Computed values

Calculations on CaHf4N6 (space group Cmcm) with HSE06 yield a calculated bandgap energy of 1.54 eV. Calculations on CeAsO3 (space group P21/c) with r²SCAN+rVV10 yield a bulk modulus K of 100 GPa. Calculations on Li2FeGaO4 (space group P2/m) with r2SCAN yield a calculated bandgap energy of 1.14 eV. With r2SCAN, we obtain for a (123)-oriented TiTa6W5 surface (space group Immm) an E_vac − EF of 4.82 eV.